First-principles data

| Compound | Symmetry | Functional | Magnetic moment [μB/atom] |
|---|---|---|---|
| cubic NbRhBa2O6 | Fm-3m | r²SCANh | 0.00 |